{"formula": "Rb1 Rh1 Se2", "sg": "#166", "xc": "DFT (r2SCAN)", "electron band mass [m_e]": 0.32}
{"formula": "ordered CaMgSe0.25S0.25Te1.5", "sg": "#6", "xc": "r²SCAN+D3(BJ)", "electron band mass [m_e]": 0.27}
{"formula": "ordered AgIn0.5Ga0.5O2", "sg": "#166", "case": "1 + 1 superlattice", "xc": "r²SCAN+D3(BJ)", "electron band mass [m_e]": 0.32}
{"formula": "H1 Rh1 Se2", "sg": "#31", "xc": "mTASK", "remark": "doubtful", "electron band mass [m_e]": 0.20}